Q: What does MVS give for orthorhombic HgS(100) surface [Pmn2$_1$, #31] (t$_{film}$ = 15.3 Å)?
A: The electron affinity χ is 4.44 eV.

Task: estimate the HISS result for tetragonal Ga$_2$SiS(110) surface [I$\bar{4}$2d, #122] (t$_{film}$ = 5.9 Å).
Answer: electron affinity χ 4.63 eV

Task: estimate the DFT-HSE06 result for the (001) surface of InNiO3 [Pnma] (7.6 Å film) (remark: doubtful).
Answer: electron affinity χ 5.99 eV

Task: estimate the DFT-HSE06 result for a nanosheet of Pt$_2$SSe$_3$.
Answer: electron affinity χ 4.21 eV

Task: estimate the DFT-PBEsol result for the (11-20) surface of BaThSb2 [R-3m] (4.6 Å film).
Answer: electron affinity χ 2.94 eV

Task: estimate the HSE06@PBE result for alpha-Ga$_2$O$_3$(0001) surface (t$_{film}$ = 4.5 Å).
Answer: electron affinity χ 3.32 eV
Experimentally, Ga2O3 (C2/m) has an electron affinity of 4 eV (approximate).

Task: estimate the DFT-r2SCAN result for monoclinic Cs$_2$WO$_2$F$_4$(010) surface [C2/m, #12] (t$_{film}$ = 6.1 Å).
Answer: electron affinity χ 2.54 eV

Q: What does DFT-HSE06 give for triclinic BaAs$_2$Te$_2$Se$_6$(110) surface [P$\bar{1}$, #2] (t$_{film}$ = 4.3 Å)?
A: The electron affinity χ is 3.21 eV.

Q: What does DFT-PBEsol give for the (001) surface of MgZnO2 [I41/amd] (6.4 Å film)?
A: The electron affinity χ is 3.24 eV.

Q: What does DFT (LDA) give for orthorhombic NaLiTe(010) surface [Pnma, #62] (t$_{film}$ = 9.1 Å)?
A: The electron affinity χ is 2.70 eV.

Q: What does GAM give for a nanosheet of rhombohedral MgBi$_2$Te$_4$ [R$\bar{3}$m, #166] (2 ML)?
A: The electron affinity χ is 3.90 eV.

Task: estimate the TM result for trigonal MgZn$_2$O$_3$(10$\bar{1}$0) surface [P$\bar{3}$m1, #164] (t$_{film}$ = 10.4 Å).
Answer: electron affinity χ 5.23 eV

Q: What does DFT-r2SCAN give for the (010) surface of Pb2CdSeTe2 [Imm2] (9.3 Å film)?
A: The electron affinity χ is 3.89 eV.

Q: What does DFT (LDA) give for a nanosheet of rhombohedral InNbO$_3$ [R$\bar{3}$, #148] (4 ML)?
A: The electron affinity χ is 3.62 eV.

Q: What does HSE06+D3(BJ) give for a sheet of HfPtSe3Te [Cm] (2 layers) (remark: doubtful)?
A: The electron affinity χ is 4.51 eV.

Q: What does DFT (LDA) give for monoclinic CaTl$_2$Br$_4$(001) surface [C2/m, #12] (t$_{film}$ = 15.8 Å)?
A: The electron affinity χ is 2.95 eV.

Task: estimate the DFT-PBEsol result for rhombohedral PbCdSTe(11$\bar{2}$0) surface [R3m, #160] (t$_{film}$ = 4.2 Å).
Answer: electron affinity χ 3.52 eV

Q: What does r2SCAN+D4 give for monoclinic LiCaGaN$_2$(010) surface [P2$_1$/c, #14] (t$_{film}$ = 13.8 Å)?
A: The electron affinity χ is 1.78 eV.

Q: What does DFT-HSE06 give for monoclinic SrSeO$_4$(001) surface [P2$_1$/c, #14] (t$_{film}$ = 6.9 Å)?
A: The electron affinity χ is 2.81 eV.

Task: estimate the HSE03 result for trigonal MgPb$_2$S$_2$Se(11$\bar{2}$0) surface [P3m1, #156] (t$_{film}$ = 8.1 Å).
Answer: electron affinity χ 3.02 eV

Q: What does DFT-r2SCAN give for trigonal InAlNSb(11$\bar{2}$0) surface [P3m1, #156] (t$_{film}$ = 5.8 Å)?
A: The electron affinity χ is 4.76 eV.

Task: estimate the DFT-PBEsol result for α-Na$_3$SbS$_4$(100) surface (t$_{film}$ = 10.6 Å).
Answer: electron affinity χ 4.10 eV

Task: estimate the r2SCAN+D3(BJ) result for trigonal In$_2$Ga$_2$AsSb$_3$(11$\bar{2}$0) surface [P3m1, #156] (t$_{film}$ = 11.0 Å).
Answer: electron affinity χ 3.95 eV

Task: estimate the HISS result for a sheet of ZrTi3Se8.
Answer: electron affinity χ 5.20 eV